Calculated properties

Q: What does hybrid DFT (HSE06) give for the Cu_Ni^0 defect in CuCoNiS4 [Imma] (supercell of 28 atoms)?
A: The density of states within about 0.4 eV of the Fermi energy is 0.241 states/eV per atom.